Calculated properties

According to r2SCAN+U, TiVSbO6 (Pca21) has a bulk modulus of 211 GPa. At the r2SCAN+rVV10 level, GeSi7C8 (No. 216) shows a bulk modulus of 225 GPa. At the r²SCAN level, chalcopyrite CuBS2 shows a bulk modulus of 123 GPa. According to GGA-PBEsol, V3AlMg2Ag2O12 (No. 9) has a bulk modulus of 114 GPa. At the r2SCAN+rVV10 level, YSF (P213) shows a bulk modulus of 85 GPa. According to r2SCAN+rVV10, BaLiSb (No. 194) has a bulk modulus of 33 GPa. According to DFT-LDA, MoCrB2 (I41md) has a bulk modulus of 337 GPa. At the r2SCAN+rVV10 level, thallium(I) tungstate (No. 20) shows a bulk modulus of 25 GPa. At the r²SCAN level, barium magnesium orthosilicate (No. 173) shows a bulk modulus of 78 GPa. According to r²SCAN, CoFe3As8 (No. 10) has a bulk modulus of 130 GPa. According to r²SCAN, Ru3Al2Si2 (I4/mmm) has a bulk modulus of 220 GPa. At the r²SCAN level, Co4Hf3Si4 (No. 71) shows a bulk modulus of 188 GPa. At the r2SCAN+rVV10 level, TiGeO4 (Cmmm) shows a bulk modulus of 247 GPa. At the r²SCAN level, CdHg8PbTl2K4S16 (No. 22) shows a bulk modulus of 21 GPa. According to r²SCAN, Na6TiO4(O2)2 (P21/m) has a bulk modulus of 36 GPa. At the r²SCAN level, barium pyroborate (No. 14) shows a bulk modulus of 62 GPa. At the r2SCAN+rVV10 level, Ga2In4Pt3Cs (No. 156) shows a bulk modulus of 53 GPa. At the r²SCAN level, InAlO3 (P63/mmc) shows a bulk modulus of 208 GPa. At the r²SCAN level, Cu3Au-type Ir3Pa shows a bulk modulus of 275 GPa. At the r²SCAN level, Ca2FeAlO6 (P21/c) shows a bulk modulus of 190 GPa. At the r²SCAN level, HgCu2O4 (No. 57) shows a bulk modulus of 87 GPa. According to r²SCAN, Rb2B10O14(OH)4·H2O (No. 2) has a bulk modulus of 35 GPa. According to r²SCAN, BeZrI6 (Cm) has a bulk modulus of 8 GPa. According to r²SCAN, Co10As3 (No. 194) has a bulk modulus of 111 GPa. According to r²SCAN, Cu2Li4SbAsS8 (No. 81) has a bulk modulus of 43 GPa. At the r²SCAN level, TiZrSi4 (No. 38) shows a bulk modulus of 133 GPa. According to GGA-PBEsol, Ga6PtK (No. 123) has a bulk modulus of 64 GPa. At the r²SCAN level, CdCaRb2F6 (No. 127) shows a bulk modulus of 56 GPa. At the r2SCAN+rVV10 level, GeSi15C16 (No. 156) shows a bulk modulus of 227 GPa. According to r²SCAN, BeTi2Ge3Te (No. 129) has a bulk modulus of 54 GPa. According to r²SCAN, Ba2ScInSnO3 (P4/nmm) has a bulk modulus of 65 GPa. According to GGA-PBEsol, Ti5Te8 (No. 146) has a bulk modulus of 51 GPa.